r2SCAN gives an extra Cl atom in amorphous W4N (in one cell, at the highest saddle of the easiest endless path, with nearby atoms W 2.33, W 2.39, W 2.47, W 2.52, N 2.60, W 2.71, W 2.97 Å away, without zero-point energy) (remark: not checked against measurements; a most stable site has a host atom moved to another place, and a lower one may have been missed; an unconverged hop may be higher; for H in metallic glasses such barriers are mostly above the measured ones; a learned potential made the glass) a diffusion energy barrier of 3.21 eV. r2SCAN predicts that an additional Cl atom in a-TiSi (averaged over supercells, no ZPE correction) (remark: not checked against measurements; a site's energy may be too low, if the glass itself settled; a most stable site has a host atom moved to another place, and a lower one may have been missed; one hop may have a higher saddle; a saddle's energy may be too low, if the glass itself settled; an unconverged hop may be higher; for H in metallic glasses such barriers are mostly above the measured ones; a learned potential made the glass) has a diffusion energy barrier of 2.80 eV. RPBE on rescaled r2SCAN geometries predicts that an additional Cl atom in a-Ir₄₅Ta₅₅ (in one cell, at the highest saddle of the easiest endless path, with nearby atoms Ta 2.33, Ta 2.36, Ta 2.38, Ta 2.46, Ir 2.51 Å away, without zero-point energy) (remark: not checked against measurements; the glass itself settled at a site, which makes this unsure; a most stable site has a host atom moved to another place, and a lower one may have been missed; an unconverged hop may be higher; for H in metallic glasses such barriers are mostly above the measured ones; a learned potential made the glass) has a diffusion energy barrier of 3.12 eV. r2SCAN gives an extra O atom in amorphous Ta50Si20N30 (in one cell, at the highest saddle of the easiest endless path, with nearby atoms Ta 1.96, Ta 1.96, Ta 1.97 Å away, without zero-point energy) (remark: not checked against measurements; the glass itself settled at a site, which makes this unsure; a site's energy may be too low, if the glass itself settled; a most stable site has a host atom moved to another place, and a lower one may have been missed; for H in metallic glasses such barriers are mostly above the measured ones; a learned potential made the glass) a diffusion energy barrier of 2.72 eV.